Calculated properties

CH3C(CH2)NH2 adsorbed on Al-terminated θ-CuAl2(001) | rev-vdW-DF2 | nearest-neighbour C_ads–Al_surf distance 2.01 Å | nearest-neighbour N_ads–Al_surf distance 2.04 Å | r(C–C) within the adsorbate 1.53 Å | d(C–N) in the adsorbate 1.52 Å